Computed values

Q: What does PET-OMAD-S (machine-learned potential) give for Sc2IrGa (Fm-3m, #225)?
A: The shear modulus (VRH average) is 48.74 GPa, the Hill Young's modulus EH is 129.4 GPa, the elastic constant C11 is 164.2 GPa, the elastic constant C12 is 105.2 GPa, the elastic constant C44 is 68.23 GPa and the ν (Hill average) is 0.327.